GaNi2Co (No. 123) | DFT (PBEsol) | ΔH_mix relative to Co3Ga (Pm-3m) and Ni3Ga (Pm-3m): 23.68 meV/atom
GaNiCo2 (No. 123) | DFT (PBEsol) (remark: doubtful: the cell and its end members may not have kept one structure) | ΔH_mix relative to Co3Ga (Pm-3m) and Ni3Ga (Pm-3m): 11.61 meV/atom
Ga2Ni5Co (No. 139) | SCAN+rVV10 (remark: doubtful: it includes the strain energy of another functional's geometry) | ΔH_mix relative to Co3Ga (Pm-3m) and Ni3Ga (Pm-3m): 13.07 meV/atom